Simulation summary

Task: estimate the r2SCAN+rVV10 result for SiF2 on an otherwise clean Cu(111) surface (non-dissociative adsorption, θ = 1.14 nm⁻²) (remark: a lower site may have been missed).
Answer: adsorbate net charge from Bader analysis 0.14 e and adsorption-induced work function change 0.33 eV

Task: estimate the rev-vdW-DF2 result for CH3NC(CH2)NCH3/Si-terminated CoSi2(111) with an Cl precoverage of 5.4 nm⁻² (surface cell area 1.12 nm²) (remark: the surface itself rearranges; the layer has a lower arrangement that the search missed).
Answer: q_ads (Bader) -2.06 e, work function change upon adsorption, ΔΦ -0.22 eV and largest harmonic frequency of the adsorbed species 3024 cm⁻¹

Q: What does rev-vdW-DF2 give for CH3CHCH3 on the γ-TiAl(110) surface terminated by Al?
A: The q_ads (Bader) is -0.72 e, the adsorption-induced work function shift Δφ for a surface area of 1.37 nm² per adsorbate is 0.09 eV and the largest harmonic frequency of the adsorbed species is 2970 cm⁻¹.

Q: What does r2SCAN+rVV10 give for H2O2/TiN(100), clean surface (non-dissociative adsorption, θ = 0.86 nm⁻²) (remark: at best metastable, as a reacted form is lower in r2SCAN+rVV10)?
A: The adsorbate net charge from Bader analysis is -0.08 e and the adsorption-induced work function change is 0.30 eV.

Task: estimate the r2SCAN+rVV10 result for SiMe2Cl2 adsorbed on bare Ru(0001) (non-dissociative adsorption, θ = 0.99 nm⁻²) (remark: at best metastable, as a reacted form is lower in r2SCAN+rVV10).
Answer: adsorbate net charge from Bader analysis 0.01 e and adsorption-induced work function change -1.66 eV

Task: estimate the r2SCAN+rVV10 result for benzotriazole adsorbed on bare Co(0001) (non-dissociative adsorption, θ = 1.19 nm⁻²).
Answer: adsorbate net charge from Bader analysis -0.85 e, adsorption-induced work function change -1.42 eV and modulus of the adsorbate's Hirshfeld-projected spin magnetic moment 0.39 μB

Q: What does rev-vdW-DF2 give for Rh(cyclo[C(CHCH3)CHCHCHCH]) adsorbed on Rh(211)?
A: The q_ads (Bader) is -0.11 e, the adsorption-induced work function shift Δφ for a surface area of 1.07 nm² per adsorbate is -0.92 eV and the largest harmonic frequency of the adsorbed species is 3108 cm⁻¹.

Task: estimate the r2SCAN+rVV10 result for CF3 adsorbed on bare C54-TiSi2(001) (coverage 0.64 per nm², intact) (remark: the thin slab distorts; the surface is metastable, as it has a lower form).
Answer: adsorbate net charge from Bader analysis -0.88 e, adsorption-induced work function change 0.15 eV and modulus of the adsorbate's Hirshfeld-projected spin magnetic moment 0.00 μB

Task: estimate the rev-vdW-DF2 result for c-C(CHCH2)CHCHCHCH/Ir(211).
Answer: q_ads (Bader) -0.22 e, adsorption-induced work function shift Δφ for a surface area of 1.09 nm² per adsorbate -1.02 eV and largest harmonic frequency of the adsorbed species 3106 cm⁻¹

Q: What does rev-vdW-DF2 give for CH3N(C)CH2CNCH2/Ni(111)?
A: The q_ads (Bader) is -0.76 e, the adsorption-induced work function shift Δφ for a surface area of 0.85 nm² per adsorbate is -1.63 eV and the largest harmonic frequency of the adsorbed species is 3046 cm⁻¹.

Task: estimate the r2SCAN+rVV10 result for N2H4 adsorbate on the (0001) surface of α-quartz SiO2 with a geminal silanol coverage of 9.7 per nm² (non-dissociative adsorption, θ = 0.70 nm⁻²).
Answer: adsorbate net charge from Bader analysis 0.09 e and E_vac(after adsorption) − E_vac(before adsorption) -0.75 eV

Q: What does rev-vdW-DF2 give for MoN(PF3)2 adsorbed on Mo/N-terminated β-Mo2N(001)?
A: The q_ads (Bader) is -1.67 e, the adsorption-induced work function shift Δφ for a surface area of 1.62 nm² per adsorbate is 0.63 eV and the largest harmonic frequency of the adsorbed species is 792 cm⁻¹.